Simulation summary

Task: estimate the r²SCAN result for monoclinic FePd8Cu2 (C2/m) (ε_biax = +2% in the (001) plane).
Answer: DOS near EF (about ±0.4 eV) 0.815 states/eV per atom, electron spin polarization in an energy window around EF -30.11 %, highest spin magnetic moment among all atomic sites 3.640 Bohr magnetons, strain energy 8.620 meV per atom and half-trace of the in-plane stress tensor (compression negative) 4.749 GPa